formula; case; functional; remark; C_Q(¹¹⁵In) [MHz]; η (EFG)
amorphous ternary oxide containing indium and zinc in a mole ratio of 2 to 1; "In atom (bonded to 5 O; 3.70 Å from the defect) at interstitial H (charge -1; as a hydroxyl; nearest metals Zn at 2.6 Å, In at 2.7 Å, In at 2.8 Å, Zn at 2.9 Å and In at 3.1 Å)"; r2SCAN; "such values missed their lab check, which had only other elements; a learned potential made the glass; it may ionize in a larger cell; metals trap two of the electrons, and in HSE06 such forms are almost never as stable as charge +1"; 233; 0.64
low-density non-crystalline InGaZnO4 (mass density 4.75 g/cm³); "In atom (bonded to 4 O and 1 H; to 5 O without the defect; 2.07 Å from the defect) at an O vacancy holding two H (charge 0; as two H on metals; the missing O was bonded to 2 In, 1 Ga and 1 Zn; nearest metals Zn at 2.0 Å, Ga at 2.4 Å, In at 2.5 Å, In at 2.5 Å and Ga at 3.3 Å)"; r2SCAN; "such values missed their lab check, which had only other elements; a learned potential made the glass"; 316; 0.36